Compound	Space group	Theory	Aggregate shear-wave velocity V_S [km s⁻¹]	Elastic-constant Debye temperature T_D [K]
SnSi3	Cmcm	r2SCAN	3.835	441.8
BaSrIn2O6	Fm-3m	PBEsol	2.834	386.3